Computed values

With r2SCAN with spin-orbit coupling, by independent particles and with the shift to HSE06's gap, we obtain for Bi2TeS2 (No. 160) (gap: HSE06, wavelength: 589, thickness: 500) a spread of the onset of absorption between polarisations with spin-orbit coupling of 0.31 eV, an absorption coefficient at 589 nm with spin-orbit coupling of 45.32 per μm, a limiting solar efficiency of a film 500 nm thick with spin-orbit coupling of 9.9 % and an electronic permittivity by independent particles with spin-orbit coupling of 20.89.